Simulation summary

With HSE06 hybrid DFT, we obtain for B1 beryllium monoxide a calculated direct band gap of 10.83 eV, a D_calc of 3.54 g/cm^3 and an energy relative to the most stable decomposition products of 495 meV per atom. When BeO (P63mc) is measured, the band gap is 10.5 eV (300 K, average over anisotropy) and the density is 3000 kg/m³ (300 K).
With r²SCAN+rVV10, we obtain for the (110) facet of LaRh4Bi12 [#204] an E_vac − EF of 4.3 eV.
Calculations on Ba2Al3Si [#25] with r2SCAN meta-GGA yield a D_calc of 3.56 g/cm^3, an energy relative to the most stable decomposition products of 15 meV per atom, a cohesive energy per atom of 3.62 eV atom⁻¹ and a DOS(EF) of 0.52 per eV per atom.
With DFT-LDA, we obtain for the (100) facet of Ti5Rh6Al [#71] an E_surf of 2.5 J/m².
With r2SCAN meta-GGA, we obtain for the (100) facet of LaIrSi3 [#107] an E_surf of 1.3 J/m².
With r²SCAN+rVV10, we obtain for the (211) surface of Ca2AgInTe4 [I-42m] (remark: perhaps lowered by a distortion) an E_surf of 0.4 J/m².
Calculations on Ni2AuAl [#123] with r2SCAN meta-GGA yield a G-modulus of 47 GPa and a Young's modulus E of 129 GPa.
With the study of a defect in HSE06 (with r²SCAN's lattice and size correction), we obtain for a substitutional F impurity at the O site in monoclinic yttrium orthoniobate a HSE06 donor ionization energy of 1.37 eV, an acceptor transition level of the defect above the valence band maximum (HSE06) of 4.70 eV and a HSE06-calculated depth ΔE of the deepest defect level from the closer of Ec and Ev of 1.37 eV.